Calculated properties

Calculations on a substitutional Mn impurity at the W site (MnW) in D019 WIr<sub>3</sub> (16.7% Mn) with DFT-PBEsol yield a DOS near E<sub>F</sub> (about ±0.4 eV) of 0.581 states/eV per atom, a spin polarization near the Fermi level of 18.25 %, a net spin magnetic moment per cell of 3.569 μ_B and a largest atomic spin magnetic moment of 3.251 μ_B.
Calculations on AgAuCu<sub>2</sub>In<sub>8</sub> (I4/mmm) with SevenNet-l3i5 (machine-learned potential) yield a Hill-averaged shear modulus G<sub>H</sub> of 10.76 GPa, an isotropic Young's modulus in the Voigt–Reuss–Hill (VRH) scheme of 30.23 GPa, a highest zone-center phonon frequency of the computed cell of 137.9 cm-1, a ΔH<sub>mix</sub> relative to AuCuIn<sub>4</sub> (P4/mmm) and AgCuIn<sub>4</sub> (P4/mmm) of -0.788 meV/atom, a ν<sub>VRH</sub> of 0.405 and a polycrystalline longitudinal sound velocity of 2.918 km/s.
With DFT-HSE06, we obtain for CaC<sub>2</sub>-III a calculated largest energy gap near the Fermi level of 3.587 eV and a calculated energy separation between the highest filled and lowest empty states of 3.587 eV.
With BEEF-vdW, we obtain for a neutral Sn-on-Pd antisite (SnPd) in PdCuSn<sub>4</sub> (Fmmm) (24-atom cell, from the pure elements) (remark: doubtful: it includes the strain energy of another functional's geometry) a formation energy of 2.66 eV.